Computed values

Within HSE06, a N dopant on an O site paired with a N dopant on an O site in indium gallium zinc oxide (#10) (ordered alloy) (remark: N_O–N_O(+3) may not be converged; the host may rearrange around N_O(+3); N_O(+3) may not be converged) is found to have a binding energy E_b for N_O× + N_O••• → (N_O–N_O)••• (> 0 is attractive) of 3.36 eV.

A self-localized hole in O1-nickel(IV) oxide (#164) was studied in r2SCAN+rVV10 (remark: no self-trapped carrier was found), where its E_trap equals 0.00 eV.